Computed values

compound	space group	case	experiment	theory	remark	result
inverse spinel diiron nickel tetraoxide	Imma, #74	neutral antisite Fe on the Ni sublattice, 28-site supercell	-	PBEsol	doubtful	density of states within about 0.4 eV of the Fermi energy 0.614 states/eV per atom; spin polarization near the Fermi level -87.94 %; total magnetic moment per cell 18 Bohr magnetons; largest on-site spin moment 3.223 Bohr magnetons
MAX-phase Ti2GaN	-	-	-	optPBE-vdW	-	density of states within about 0.4 eV of the Fermi energy 0.463 states/eV per atom
D1a MoNi4	-	-	Ni0.8Mo0.2 (alloy, Fm-3m): Young's modulus = 189 GPa (film, electrodeposited, 29 wt% Mo, about 6 nm grains, nanoindentation)	PBEsol	-	density of states within about 0.4 eV of the Fermi energy 1.078 states/eV per atom; G_VRH 102.8 GPa; Hill-averaged Young's modulus 271.8 GPa; elastic constant C11 359.6 GPa; elastic constant C12 187.1 GPa; elastic constant C13 212.3 GPa
RuRh2Ga3	P-3m1	-	-	rev-vdW-DF2	-	density of states within about 0.4 eV of the Fermi energy 0.254 states/eV per atom
TaTi2Ni3Al18	C2, #5	-	-	r2SCAN+rVV10	-	density of states within about 0.4 eV of the Fermi energy 0.366 states/eV per atom
In3Al5P6Sb2	Cm, #8	neutral antisite Sb on the In sublattice (site 3 of 3), 48-site supercell	-	r2SCAN	-	density of states within about 0.4 eV of the Fermi energy 0.071 states/eV per atom
ZrTi2TaGe2	P4mm	neutral Ti vacancy, 24-atom cell	-	PBEsol	-	density of states within about 0.4 eV of the Fermi energy 0.760 states/eV per atom
Y2Pt3CuGe4	C222	Ir substituting for Pt (4-fold site), 1 in 9	-	HSE06	-	density of states within about 0.4 eV of the Fermi energy 0.349 states/eV per atom
CoPt4Ni2Cu	P4mm, #99	substitutional Pd on the Ni site (site 2 of 2), doped with 25% palladium	-	optPBE-vdW	-	density of states within about 0.4 eV of the Fermi energy 1.232 states/eV per atom; spin polarization near the Fermi level -31.18 %; total magnetic moment per cell 8.08 Bohr magnetons; largest on-site spin moment 1.862 Bohr magnetons
W5Cr3N8	P3m1, #156	-	-	v2-sregTM	-	density of states within about 0.4 eV of the Fermi energy 0.444 states/eV per atom; spin polarization near the Fermi level 18.67 %; largest on-site spin moment 1.900 Bohr magnetons
1T-platinum(IV) selenide	P-3m1, #164	substitutional Fe on the Pt site, 1-in-9 replacement	-	rSCAN	-	density of states within about 0.4 eV of the Fermi energy 0.220 states/eV per atom; spin polarization near the Fermi level -24.70 %; total magnetic moment per cell 1.066 Bohr magnetons; largest on-site spin moment 1.286 Bohr magnetons
antiperovskite Sc3InN	-	substitutional Be on the In site, 1-in-8 replacement	-	r2SCAN	-	density of states within about 0.4 eV of the Fermi energy 0.444 states/eV per atom
Sc3NiCu2	Cmmm, #65	neutral antisite Sc on the Ni sublattice, 24-site supercell	-	r2SCAN+rVV10	-	density of states within about 0.4 eV of the Fermi energy 0.725 states/eV per atom
TiTaNbC3	P3m1, #156	-	-	r2SCAN	-	density of states within about 0.4 eV of the Fermi energy 0.308 states/eV per atom
Ca2Pt3PdGe4	C222	Bi substituting for Ge (site 2 of 3), 1 in 12	-	EV93	-	density of states within about 0.4 eV of the Fermi energy 0.475 states/eV per atom
Y8SnSb3Te4	R-3m	-	-	r2SCAN	-	density of states within about 0.4 eV of the Fermi energy 0.333 states/eV per atom